{"compound": "Mn2NbO3(PO4)", "space_group": "No. 8", "method": "r²SCAN+U", "Mn a-axis RMS displacement at 298 K [Å]": 0.084, "b-axis RMS displacement of Mn at 298 K [Å]": 0.093, "r.m.s. amplitude of thermal vibration of Mn along the c-axis at T = 298 K [Å]": 0.100, "Nb a-axis RMS displacement at 298 K [Å]": 0.065, "b-axis RMS displacement of Nb at 298 K [Å]": 0.077, "r.m.s. amplitude of thermal vibration of Nb along the c-axis at T = 298 K [Å]": 0.066}
{"compound": "FeRh3Pt2", "space_group": "No. 123", "method": "r²SCAN with spin–orbit coupling", "magnetic anisotropy constant K [MJ/m³]": 0.47, "anisotropy energy E_ani [meV per magnetic atom]": 0.25}
{"compound": "Ba3W2O9", "space_group": "No. 167", "system": "F dopant on an O site, site 18e at 0.85 0 0.25, in the growth that favours it most", "method": "r²SCAN with HSE06 band edges", "remark": "further charges may be stable", "ΔH_f (E_F = E_VBM + E_g/2) [eV]": -0.36}
{"compound": "AlTaO4", "space_group": "No. 109", "system": "Al antisite on the Ta site, in the growth that favours it most", "method": "r²SCAN with HSE06 band edges", "remark": "further charges may be stable", "ΔH_f (E_F = E_VBM + E_g/2) [eV]": 0.89}